Task: estimate the RPBE//r²SCAN+rVV10 result for the etch step (*O)3SiF + HF(g) + H2O(g) → (*O)2SiF2 + *OH + H2O(g) (HF breaking the Si-O back bond, with H2O as the proton's relay; biaxially strained by +2%) on α-cristobalite SiO$_{2}$(101) surface with 4.9 single silanols/nm² (1.70 nm² surface cell) (remark: r2SCAN+rVV10 missed its lab check on barriers; a better way to the gas may need less; a higher saddle may lie on the way; a lower path may exist).
Answer: effective barrier (largest energy rise from an earlier to a later state along the pathway, including desorption) 1.49 eV